Calculated properties

- zinc-blende GeSi (F-43m), Mn on Si's site, ordered model, neutral, 3 unpaired electrons: DFT (PBEsol) (remark: rough, as its electronic state depends on the k-points) distance from Mn to Ge (the 3 nearest Ge) 2.40 Å, stretching force constant between Mn and Ge (the 3 nearest Ge) 6.5 eV/Å², distance from Mn to Ge (the 4th nearest Ge) 2.42 Å, stretching force constant between Mn and Ge (the 4th nearest Ge) 6.9 eV/Å²